| compound | symmetry | method | remark | formation energy [eV/atom] |
|---|---|---|---|---|
| SnPb | Pm-3m | LDA | - | 0.05 |
| ZnCd5S5Se | P3m1 | PW91 | doubtful: it includes the strain energy of another functional's geometry | -0.65 |